Computed values

| compound | space group | method | energy offset between the first and second valence bands [eV] |
|---|---|---|---|
| Ga2SnO4 | Ama2 | r²SCAN | 0.07 |
| RbSCN | Pnma | r²SCAN+rVV10 | 0.00 |
| orthorhombic CdBeO2 | No. 33 | r²SCAN | 0.00 |
| monoclinic Rb2SrCeTe4 | No. 10 | r²SCAN+rVV10 | 0.00 |
| NaNS2O4F2 | P21/c | r²SCAN | 0.00 |
| monoclinic C8H24Cl2N2Si4 | No. 14 | r²SCAN+rVV10 | 0.00 |
| C6H6NO5P | Fdd2 | r²SCAN+rVV10 | 0.00 |
| tetragonal copper(I) selenide | No. 96 | r²SCAN | 0.19 |